Ti₆Rh₈NiPd (I4/mmm, no. 139); PBEsol (remark: doubtful: the average over energy may be far from the value at the Fermi level itself, and can even change the other way); mean density of states in a window of roughly ±0.4 eV centred on EF 0.756 states/eV per atom
Sr₂Ir₃AuGa₄ (C222, no. 21), Pb_Ga (site 1 of 3), sublattice concentration 1/12; r²SCAN+rVV10+SOC; mean density of states in a window of roughly ±0.4 eV centred on EF 0.471 states/eV per atom
D03-ordered triiron aluminide, Pb_Al, 12.5% Pb-doped; PBEsol; mean density of states in a window of roughly ±0.4 eV centred on EF 0.978 states/eV per atom; spin polarization near EF -24.44 %; total magnetization of the cell 46.16 Bohr magnetons; max. atomic spin moment ms 2.449 Bohr magnetons
Sn₃Ge₂Si₇ (Cm, no. 8), Al_Sn (next to 3 Si and 1 Sn), 11.1% Al-doped; r2SCAN; mean density of states in a window of roughly ±0.4 eV centred on EF 0.059 states/eV per atom
LaAu₄Ag₂ (I4/mmm, no. 139), Pb_Ag, 12.5% Pb-doped; HSE06; mean density of states in a window of roughly ±0.4 eV centred on EF 0.364 states/eV per atom
Zr4ZnGa (P4/mcc), neutral Zr vacancy, 24-atom cell; LDA; mean density of states in a window of roughly ±0.4 eV centred on EF 1.138 states/eV per atom
W₃MoO₈ (Cm, no. 8); HSEsol; mean density of states in a window of roughly ±0.4 eV centred on EF 0.116 states/eV per atom
Ta₅NbRh₂ (P-4m2, no. 115); HSE06; mean density of states in a window of roughly ±0.4 eV centred on EF 0.450 states/eV per atom
NbSi3C4 (Pm); r2SCAN; mean density of states in a window of roughly ±0.4 eV centred on EF 0.187 states/eV per atom
ZnCrNiO4 (Imma), N substituting for O (next to 1 Cr, 2 Ni and 1 Zn), 1 in 16; PBEsol; mean density of states in a window of roughly ±0.4 eV centred on EF 0.396 states/eV per atom; spin polarization near EF 90.16 %; total magnetization of the cell 15 Bohr magnetons; max. atomic spin moment ms 2.203 Bohr magnetons
Zr₅Ni₄Al (P4/m, no. 83), Sc_Zr (4-fold site), sublattice concentration 1/15; HSEsol; mean density of states in a window of roughly ±0.4 eV centred on EF 0.476 states/eV per atom
TaNb₂Mo₂Si₁₀ (Fmmm, no. 69), Nb_Mo⁰, 45 atoms/cell; r²SCAN+rVV10; mean density of states in a window of roughly ±0.4 eV centred on EF 0.261 states/eV per atom
Ti₂Rh₄Ni₂B (I4/mmm, no. 139), vanadium incorporated on the titanium sublattice, sublattice concentration 1/8; PBEsol; mean density of states in a window of roughly ±0.4 eV centred on EF 0.575 states/eV per atom
Ba₄CaInAl₅ (P-6m2, no. 187), V_Ba⁰ (14-fold site), 44 atoms/cell; MS0; mean density of states in a window of roughly ±0.4 eV centred on EF 0.617 states/eV per atom
ZrCu2Ga (Fm-3m), Hg substituting for Ga, 1 in 8; BEEF-vdW; mean density of states in a window of roughly ±0.4 eV centred on EF 0.310 states/eV per atom
Ag₂TeSe₄ (Pbam, no. 55); mBEEF; mean density of states in a window of roughly ±0.4 eV centred on EF 0.421 states/eV per atom
NbMo₅PtAg (Pmm2, no. 25), In_Ag, sublattice concentration 1/4; r²SCAN+SOC; mean density of states in a window of roughly ±0.4 eV centred on EF 0.932 states/eV per atom
CaMgRh₂Ge₂ (C2/m, no. 12), V_Ca⁰, 24 atoms/cell; LDA; mean density of states in a window of roughly ±0.4 eV centred on EF 0.472 states/eV per atom
RhPt₄Cu₇ (P-3m1, no. 164); WC; mean density of states in a window of roughly ±0.4 eV centred on EF 0.575 states/eV per atom
RuRh₄Pt₇ (P-3m1, no. 164); vdW-DF3-opt1; mean density of states in a window of roughly ±0.4 eV centred on EF 1.528 states/eV per atom
Mg₆CrNiO₈ (P4/mmm, no. 123), V_O⁰ (next to 1 Cr, 4 Mg and 1 Ni), 32 atoms/cell; PBEsol; mean density of states in a window of roughly ±0.4 eV centred on EF 0.167 states/eV per atom; spin polarization near EF -19.07 %; total magnetization of the cell 9.129 Bohr magnetons; max. atomic spin moment ms 3.030 Bohr magnetons
AgIn₃Sn₂S₈ (R3m, no. 160); optB88-vdW; mean density of states in a window of roughly ±0.4 eV centred on EF 0.101 states/eV per atom
Cr2GaC MAX phase (P63/mmc), Cu substituting for Ga, 1 in 8; PBEsol; mean density of states in a window of roughly ±0.4 eV centred on EF 0.846 states/eV per atom
Si₅C (Cmc2₁, no. 36), Fᵢ⁰, 60 atoms/cell; r2SCAN; mean density of states in a window of roughly ±0.4 eV centred on EF 0.084 states/eV per atom